Crystal & Case & Theory & Minimum Ti-Ti interatomic distance in the cluster [angstrom] & Nearest-neighbor distance to a surface O atom [angstrom] & Cluster net charge from Bader analysis [e] & sum of the Hirshfeld spin moments of the cluster atoms [μB] & Energy to detach the cluster from the support with its shape held frozen (positive if bound) [eV] \\
\hline
adsorbed titanium cluster of 4 atoms on clean monoclinic HfO$_{2}$(-111) & lowest flat-lying form & r²SCAN+rVV10 & 2.35 & 2.03 & 1.78 & 3.9 & 8.77 \\